First-principles data

r2SCAN+rVV10 run on bare monoclinic HfO2(001), surface O atom (bonded to 2 Hf, and to Si of the adsorbate; 0.1 Å below the adsorbate-free surface's top heavy atom; one of 2 alike) beside reacted trisilylamine (split into H8NSi3 (on Hf and O) and H (on Hf)), coverage 0.95 per nm² (remark: the surface is metastable, as it has a lower form; other products may be lower) finished: O-Hf bond length (min) = 2.12 Å, longest O-Hf bond distance = 2.15 Å, surface–adsorbate O–Si bond length = 1.69 Å